Computed values

At the DFT (r2SCAN) level, Sc₃Pt₂In (space group P4/mmm, no. 123) shows a calculated E_gap of 0.0 eV. According to TM, ordered MgS₀.₂Se₀.₂Te₀.₆ (space group R3m, no. 160) has a calculated E_gap of 1.9 eV.